{"compound": "the gas-phase dissociative electron attachment e⁻ + Ru(CO)4(CNMe) → Ru(CO)3(CNMe)⁻ + CO", "system": "CNMe: methyl isocyanide", "method": "PBE0-D3(BJ)//ωB97X-D3(BJ)", "remark": "not checked against measurements", "E_th (thermochemical, 0 K) [eV]": 0.12}
{"compound": "the gas-phase dissociative ionization e⁻ + HiPr-fmd → CH3CHNHCHNCH(CH3)2 + CH3⁺ + 2 e⁻", "system": "parent molecule: N,N'-diisopropylformamidine", "method": "B2GP-PLYP-D3(BJ)//ωB97X-D3(BJ)", "remark": "this method's mean absolute error is over its lab check's limit", "E_th (thermochemical, 0 K) [eV]": 13.16}
{"compound": "GeHI⁻ + I dissociation channel of electron attachment to an isolated GeHI2 molecule", "method": "r2SCAN-D4//ωB97X-D3(BJ)", "remark": "not checked against measurements", "E_th (thermochemical, 0 K) [eV]": -0.01}
{"compound": "electron-impact dissociative attachment of AlFI2 gas forming AlFI and I⁻", "method": "ωB97M-V//ωB97X-D3(BJ)", "remark": "not checked against measurements", "E_th (thermochemical, 0 K) [eV]": 0.45}
{"compound": "gas-phase dissociative electron attachment e⁻ + HfCl(OEt) → Hf(OEt) + Cl⁻", "method": "r2SCAN-D4//ωB97X-D3(BJ)", "remark": "not checked against measurements; the spin-orbit correction may lower a closed shell slightly too much", "E_th (thermochemical, 0 K) [eV]": 1.71}
{"compound": "electron-impact dissociative attachment of InHFCl gas forming InFCl and H⁻", "method": "r2SCAN-D4//ωB97X-D3(BJ)", "remark": "not checked against measurements", "E_th (thermochemical, 0 K) [eV]": 2.08}
{"compound": "the gas-phase dissociative ionization e⁻ + Au(PF3) → Au⁺ + PF3 + 2 e⁻", "method": "B2GP-PLYP-D3(BJ)//ωB97X-D3(BJ)", "remark": "not checked against measurements", "E_th (thermochemical, 0 K) [eV]": 10.03}
{"compound": "gas-phase electron-impact dissociative ionization Co(O)H + e⁻ → H⁺ + CoO + 2e⁻", "method": "CCSD(T)//ωB97X-D3(BJ)", "remark": "not checked against measurements; some of this molecule's thresholds have a large triples correction", "E_th (thermochemical, 0 K) [eV]": 16.09}
{"compound": "gas-phase dissociative ionization e⁻ + AlCl2(OiPr) → AlCl(OiPr) + Cl⁺ + 2 e⁻", "method": "r2SCAN-D4//ωB97X-D3(BJ)", "remark": "not checked against measurements", "E_th (thermochemical, 0 K) [eV]": 17.98}
{"compound": "the gas-phase dissociative electron attachment e⁻ + InMe2(tBu) → InMe(tBu)⁻ + CH3", "method": "B2GP-PLYP-D3(BJ)//ωB97X-D3(BJ)", "remark": "not checked against measurements", "E_th (thermochemical, 0 K) [eV]": 1.21}
{"compound": "gas-phase dissociative electron attachment e⁻ + BF3(NHMe2) → BF2(NHMe2) + F⁻", "method": "r2SCAN-D4//ωB97X-D3(BJ)", "remark": "not checked against measurements", "E_th (thermochemical, 0 K) [eV]": 3.90}
{"compound": "WF2Cl⁻ + Cl dissociation channel of electron attachment to an isolated WF2Cl2 molecule", "method": "B2GP-PLYP-D3(BJ)//ωB97X-D3(BJ)", "remark": "not checked against measurements", "E_th (thermochemical, 0 K) [eV]": 2.41}